Simulation summary

Formula & Symmetry & System & Theory & Lowering of the step energy by relaxation (per period) [meV] & Number of missing neighbours per period (within 2.94 Å, beyond the terraces') & Step period [Å] & Step height [Å] \\
\hline
Ni & Fm-3m & close-packed ledge of type A, with a fourfold microfacet, on (111)-oriented surfaces, obtained from the unreconstructed stepped (335) surface with single-layer steps and 7.8 Å terraces & DFT-PBEsol & 53 & 2 & 2.45 & 2.00 \\